Calculated properties

We ran r2SCAN with spin-orbit coupling on Ag2InAlSe4 (space group I-4) and found that its overall share of the valence edge's spins on one axis in r2SCAN is 50 %, its spin splitting at the conduction edge in r2SCAN is 0.000 meV, its linear coefficient of the conduction edge's spin splitting in r2SCAN is 0.05 eV Å, its share of Rashba's pattern in the conduction edge's spins in r2SCAN is 0.00 % and its valley splitting of the valence edge in r2SCAN is 0.000 meV.